DFT results

HSE gives Zn4O3S (I-42m) a calculated direct gap E_g^dir of 2.35 eV and a calculated band gap with SOC of 2.34 eV.

HSE predicts that C15H11N3O6 (P-1) has a calculated direct gap E_g^dir of 3.75 eV and a calculated band gap with SOC of 3.72 eV.

HSE predicts that Sr3Fe2TeO9 (P-3c1) has a calculated direct gap E_g^dir of 4.06 eV and a calculated band gap with SOC of 4.05 eV.

HSE gives CsRb5H6 (C2/m) a calculated direct gap E_g^dir of 3.72 eV and a calculated band gap with SOC of 3.72 eV.

HSE predicts that Hf2ON2 (P1) has a calculated direct gap E_g^dir of 3.12 eV, a calculated band gap with SOC of 3.00 eV and a calculated smallest direct gap including spin–orbit coupling (SOC) of 3.12 eV.

HSE predicts that La3NpP2N8 (P-3m1) has a calculated direct gap E_g^dir of 1.96 eV.

HSE gives Na2U2ZrS6 (C2/m) a calculated direct gap E_g^dir of 0.33 eV.

HSE predicts that Bi5Nb3O15 (Pnc2) has a calculated direct gap E_g^dir of 2.56 eV, a calculated band gap with SOC of 2.67 eV and a calculated smallest direct gap including spin–orbit coupling (SOC) of 2.67 eV.

HSE predicts that MgAl2VO6 (P1) has a calculated direct gap E_g^dir of 3.15 eV.

HSE gives C11H14O4 (P21) a calculated direct gap E_g^dir of 5.40 eV and a calculated band gap with SOC of 5.36 eV.

HSE gives Na3Np2NbN6 (P-1) a calculated direct gap E_g^dir of 1.03 eV.

HSE predicts that RbNbF5 (C2/c) has a calculated direct gap E_g^dir of 2.30 eV.

r2SCAN+U gives Tl3SnV2F9 (P-3m1) a calculated direct gap E_g^dir of 1.23 eV and a calculated band gap with SOC of 0.97 eV.

HSE gives K2PbCdO4 (P2/m) a calculated direct gap E_g^dir of 2.28 eV, a calculated band gap with SOC of 2.16 eV and a calculated smallest direct gap including spin–orbit coupling (SOC) of 2.29 eV.

HSE gives Na2Cd3Br8 (C2/m) a calculated direct gap E_g^dir of 4.08 eV, a calculated band gap with SOC of 3.88 eV and a calculated smallest direct gap including spin–orbit coupling (SOC) of 3.97 eV.

HSE gives LiPuO2 (P21/c) a calculated direct gap E_g^dir of 2.35 eV.

r2SCAN+rVV10 predicts that Ca3PbBr6Cl2 (C2/m) has a calculated direct gap E_g^dir of 4.11 eV and a calculated band gap with SOC of 3.37 eV.

HSE predicts that Fr2RbNbF6 (Fm-3m) has a calculated direct gap E_g^dir of 2.21 eV.

HSE predicts that mercury(II) hydroxide nitrate (P21/c) has a calculated direct gap E_g^dir of 3.78 eV, a calculated band gap with SOC of 3.73 eV and a calculated smallest direct gap including spin–orbit coupling (SOC) of 3.73 eV.

HSE gives cubic sodium magnesium trifluoride a calculated direct gap E_g^dir of 8.80 eV and a calculated band gap with SOC of 8.34 eV.

HSE gives In2ZrS3 (P21/m) a calculated direct gap E_g^dir of 0.52 eV, a calculated band gap with SOC of 0.29 eV and a calculated smallest direct gap including spin–orbit coupling (SOC) of 0.52 eV.

HSE predicts that KAs4O6Br (P6/mmm) has a calculated direct gap E_g^dir of 4.60 eV and a calculated band gap with SOC of 4.25 eV.

r2SCAN+rVV10 predicts that C10H4F4O2 (P-1) has a calculated direct gap E_g^dir of 4.02 eV.

r²SCAN predicts that IrAsSe (Pbca) has a calculated direct gap E_g^dir of 1.71 eV and a calculated band gap with SOC of 1.43 eV.